Formula	System	Theory	Remark	Result
bare W(110) surface	reaction Hf(OiPr)4 → Hf(OiPr)3* + OiPr* (Hf(OiPr)4 = tetraisopropoxohafnium) at a full inhibitor layer of aniline (bound by aniline → C6H6N* + ½ H2; 2.7 per nm²), less one molecule per cell,, surface cell area 1.48 nm², p = 10 Pa	transition-state theory on optB88-vdW//r2SCAN+rVV10	not checked against measurements; a lower path may exist; an unconfirmed saddle; with estimated vibrations	activation energy for reaction out of the adsorbed state from the Arrhenius equation at 250 °C 0.15 eV; common logarithm of the forward reaction rate coefficient (per second, from the adsorbed state) at 250 °C 11.6; log10 of the forward turnover frequency in s⁻¹ at 250 °C, neglecting the reverse reaction 4.1
bare Cu(111) surface	reaction 2 PC8H18O3* → PC8H18O2* + PC8H17O3* + HO* at a full inhibitor layer of octylphosphonic acid (bound by OctPO3H2 → PC8H18O3* + ½ H2; 5.4 per nm²), cell footprint 1.48 nm²	transition-state theory on rev-vdW-DF2//r2SCAN+rVV10	r2SCAN+rVV10 missed its lab check on layers' densities and losses; a lower path may exist; faster ways of decomposing weren't searched; other bonds change too; the product can fall back, so it assumes a further step that takes 1 s; the products may lie far above their lowest places; with estimated vibrations	common logarithm of the net per-site reaction rate in s⁻¹ at 150 °C, competition from other reactions ignored -25.1; common logarithm of the net per-site reaction rate in s⁻¹ at 250 °C, competition from other reactions ignored -20.3; common logarithm of the net per-site reaction rate in s⁻¹ at 350 °C, competition from other reactions ignored -17.0; common logarithm of the net per-site reaction rate in s⁻¹ at 450 °C, competition from other reactions ignored -14.7
a-HfO2 (6.7 OH/nm²)	reaction O-H* + HfCpCl3 → O-Hf(C5H5)Cl2* + HCl (HfCpCl3 = trichloro(cyclopentadienyl)hafnium) at a full inhibitor layer of acetic acid (bound by AcOH + OH* → C2H3O2* + H2O; 6.7 per nm²), less one molecule per cell,, cell footprint 1.19 nm²	rev-vdW-DF2//r2SCAN+rVV10	not checked against measurements; a surface atom is drawn up, over an unknown barrier; one patch of a glass that a learned potential made	adsorbed-product state energy with respect to the isolated reactants 0.89 eV; reaction energy between isolated reactants and isolated products 1.22 eV
TiN(100) (clean surface)	tricarbonyl(1,3-cyclohexadiene)ruthenium adsorbed on a full inhibitor layer of trimethoxy(propyl)silane (bound by Si(nPr)(OMe)3 → SiC5H13O2* + CH3O*; 1.7 per nm²), less one molecule per cell,, cell footprint 1.78 nm²	r2SCAN+rVV10	-	shortest adsorbate–surface O–Ti distance (O of the adsorbate, Ti of the surface) 2.16 angstrom; vertical distance of the precursor's Ru above the undisturbed layer's highest heavy atom -0.2 angstrom; net Bader charge of the adsorbed molecule -0.81 e